Compound  Space group  Case  Theory  Remark  Ionization potential [eV]
tetragonal MgZnSe$_2$  #122  (110)-oriented surface, d$_{slab}$ = 8.2 Å  GGA-PBEsol  -  6.0
Na3Sr2CaSb2Bi  Amm2  (010) surface, 13.9 Å film  GGA-PBEsol  -  2.7
tetragonal MgCuZn$_2$Se$_4$  #121  (100)-oriented surface, d$_{slab}$ = 11.2 Å  r2SCAN+D3(BJ)  -  5.3
SrCaCu2As2  P-3m1  (11-20) surface, 6.3 Å film  GGA-PBEsol  -  3.9
orthorhombic BaEr$_2$NiO$_5$  #71  (100)-oriented surface, d$_{slab}$ = 5.5 Å  GGA-PBEsol  doubtful  3.2
monoclinic MgSiPAs  #9  (010)-oriented surface, d$_{slab}$ = 12.4 Å  HSE  -  5.7
monoclinic MgY$_2$F$_8$  #12  (001)-oriented surface, d$_{slab}$ = 8.6 Å  HISS  -  10.4
tetragonal In$_2$TeS$_4$  #87  (100)-oriented surface, d$_{slab}$ = 14.5 Å  HSE  -  6.7